First-principles data

## hexagonal MoTe$_{2}$, substitutional Cd on the Mo site (CdMo)
r²SCAN+rVV10 results
distance from the Cd atom to its nearest neighbour, Te (charge +2): 2.83 Å
displacement of the Cd atom from the lattice site (charge +2): 0.41 Å